Computed values

## Al at the Σ5 (210)[001] symmetric tilt grain boundary of Rh (fcc), on Rh sites, solute coverage 3.1 atoms/nm²
r2SCAN results
nearest-neighbour Al–Rh spacing (minimum): 2.35 Å
Bader charge of the Al solute: 2.07 e
GB expansion along the plane normal, referenced to the clean GB: -0.06 Å